DFT results

Within r2SCAN+rVV10, 2H-AlN is found to have a hole effective mass in the lightest direction of 0.41 m_e, a maximum eigenvalue of the hole effective-mass tensor of 3.67 m_e, a magnitude of the exchange splitting of the valence band edge of 0.00 eV and a splitting between the top two valence bands at the VBM of 0.23 eV.